First-principles data

According to GGA-PBEsol, Sr2RhGa (R3m) (remark: doubtful) has a mean carrier speed at the Fermi energy of 3.804 10⁵ m/s. According to rMS-RPBEl, Zr3Ta2C5 (C2/m) has a DOS near E_F (about ±0.4 eV) of 0.254 states/eV per atom. According to PBEsol+D3, the (110) surface of NaAgC2 (P4/mmm) (13.1 Å film) has a calculated direct gap E_g,dir of 1.991 eV. At the LDA level, an ultrathin sheet of GeTe (R-3m) (3 ML) shows a DOS near E_F (about ±0.2 eV) of 0.054 states/eV per atom. According to r²SCAN, Si2CSn (100) (Fmm2) (film 16.5 angstroms in thickness) has a calculated direct gap E_g,dir of 0.903 eV. At the AM05 level, a neutral Y-on-Li antisite in Cs2LiYI6 (Fm-3m) (supercell size: 40 atoms) (remark: doubtful) shows a total magnetic moment per cell of 0.500 μ_B and a maximum atom-resolved spin moment of 0.197 μ_B. At the HSE level, B substituting for Ge in Tl2GeSe3 (P-1) (1 in 6) (remark: doubtful: it includes the strain energy of another functional's geometry) shows a ΔE_sub of 1.63 eV. According to HSE, BaPbCl4 (P4/mmm) has a lattice constant a of 5.069 Å, a unit-cell parameter c of 7.194 Å, a density ρ of 4.370 g/cc, a mean nearest-neighbour distance of 3.080 Å and a shortest interatomic distance of 3.066 Å. According to r2SCAN+rVV10, La2Ni3Si2 (100) (C2/m) (film 9.5 angstroms in thickness) has a DOS near E_F (about ±0.2 eV) of 0.662 states/eV per atom. At the r2SCAN+D3(BJ) level, an ultrathin sheet of SnAsSe3 (R3m) (2 ML) shows a cleavage energy E_cl of 0.37 J m-2. According to GGA-PBEsol, Bi replacing P (next to 6 Nb) in Ta3Nb5As3P5 (P1) (1-in-10 replacement) has a ΔE_sub of 3.76 eV. According to PET-MAD-S 1.6 (machine-learned potential), NbPtAg3Pd (Pm) has a volume per atom of 16.6 A^3/atom. At the r²SCAN level, Ga replacing Fe (next to 9 Fe and 3 Mn) in MnFe2Co2 (P3m1) (6.25% Ga-doped) shows a DOS near E_F (about ±0.4 eV) of 0.897 states/eV per atom, a spin polarisation near the Fermi level of -65.22 %, a total magnetic moment per cell of 99.08 μ_B and a maximum atom-resolved spin moment of 3.542 μ_B. At the r²SCAN level, TiAl3-type VPd3 (100) (film 5.7 angstroms in thickness) (remark: not the ground state; doubtful: it includes the strain energy of another functional's geometry) shows an E_surf of 1.90 J m-2. At the r²SCAN level, a neutral Si vacancy (site 4 of 7) in SnSi13 (Imm2) (28-atom cell, Si-rich) shows an E_form of 2.64 eV. According to r2SCAN+rVV10, a neutral Pd-on-In antisite in Sc4RhPd2In (R-3m) (32-atom cell, from the pure elements) has an E_form of -0.62 eV.